Computed values

| Compound | Symmetry | Case | Functional | Result |
|---|---|---|---|---|
| Sc₄N₃H₃ | C2/m | (001) facet | r2SCAN | surface energy σ 0.47 J/m^2 |
| Co6GeSi | P-3m1 | - | r2SCAN | largest site-resolved magnetic moment 1.52 μB; Js 1.11 T; absolute spin polarisation at the Fermi level 40 %; energy of the lowest non-ferromagnetic order relative to the ferromagnetic state 19 meV per magnetic atom |
| Hf₁₀Ga₃Sn₂C₆ | P6̄m2 | - | r2SCAN | bulk modulus K 150 GPa |
| La₂YThN₄ | P2/c | - | r2SCAN | shear modulus μ 84 GPa; Young's modulus of elasticity 213 GPa |